Computed values

amorphous phase of La2Si2O7, one He atom, at one cell's bottleneck, in a ring of 2 La, 2 Si and 4 O atoms, centred 1.91 Å from the nearest atom of the undisturbed glass, closest contact He to O 2.24 Å, at the transition state; r2SCAN+rVV10 (remark: a learned potential made the glass); He Bader charge: -0.04 e; maximum host-atom displacement: 0.51 Å; glass-network distortion energy ΔE_dist: 0.30 eV
OsAl in Pm-3m, helium trapped by the osmium vacancy, He coordination: 8 Al + 6 Os; DFT (r2SCAN); Bader charge on He: -0.12 e; volume of the He atom's Bader basin: 5.6 Å^3
Pd2Si in P-62m, He trapped at a vacancy of Si, the lowest of the inequivalent Si sites, He next to 9 Pd; DFT (r2SCAN); Bader charge on He: -0.08 e; volume of the He atom's Bader basin: 5.9 Å^3
amorphous phase of GeSe2, one He atom, guest at the saddle point, in the migration bottleneck of one glass model, centred 2.31 Å from the nearest atom before gas insertion, tightest contact He to Se 2.67 Å; r2SCAN+rVV10 (remark: a learned potential made the glass); He Bader charge: -0.04 e; maximum host-atom displacement: 0.36 Å; glass-network distortion energy ΔE_dist: 0.13 eV
Ti2AlC in P6_3/mmc, interstitial He, lowest-energy site, He coordinated by 2 Ti and 3 Al; DFT (r2SCAN); Bader charge on He: -0.15 e; volume of the He atom's Bader basin: 5.8 Å^3